Simulation summary

crystal  theory  remark  cross-layer diffusion barrier starting at the landing site [eV]
single Ru atom on freestanding graphene with an alternating N/O-substituted divacancy of 4 rim atoms  r2SCAN+rVV10  not checked against measurements; the atom falls into the opening, which then holds it; leaving the opening costs more  0.00